HCOOH* → COOH* + H* on acac-precovered Rh(111) (1.3 acac/nm²) (1.57 nm² cell, acac: acetylacetonate) was studied in rev-vdW-DF2 (remark: this method missed its lab check on clean surfaces' barriers; the clean surface's value is doubtful; the clean surface's cell may differ in width), where its energy of the transition state less that on the clean surface, both relative to the gas equals -0.05 eV. Within optB88-vdW//rev-vdW-DF2, bond cleavage in adsorbed SiCl3I yielding SiCl2I* + Cl* on the Mo/Si termination of tetragonal MoSi2(110) (remark: the same calculation in rev-vdW-DF2 missed its lab check; the barrier may be too low, as DFT didn't follow the whole path) is found to have an activation barrier from the adsorbed reactant of 0.31 eV and an energy of the transition state relative to the gas-phase reactant of -2.01 eV. An iron atom occupying a gallium lattice site in GaAs (gallium(III) arsenide) (in its lowest form at each charge) was studied in hybrid DFT (HSE06) (remark: a doubtful electronic state), where its transition level above the valence band top at a hydrostatic volume change of -1.5% (0/-1) equals 0.349 eV, its transition level above the valence band top at a hydrostatic volume change of +1.5% (0/-1) equals 0.333 eV, its transition level above the valence band top at -2% biaxial strain in the (001) plane (0/-1) equals 0.254 eV, its transition level above the valence band top at +2% biaxial strain in the (001) plane (0/-1) equals 0.179 eV, its transition level above the valence band top at -1% strain under uniaxial stress along [110] (0/-1) equals 0.281 eV and its transition level above the valence band top at +1% strain under uniaxial stress along [110] (0/-1) equals 0.309 eV. Within r²SCAN+rVV10, the etch step (*Ge)SiH2Cl + H2O(g) → *GeH + SiH2Cl(OH)(g) (H2O breaking the last Si-Ge back bond) on Ge(111), with one H on each top Ge atom (1.25 nm² cell) (remark: so low a frequency is only rough) is found to have a lower bound on the transition state's imaginary frequency of 103 cm-1.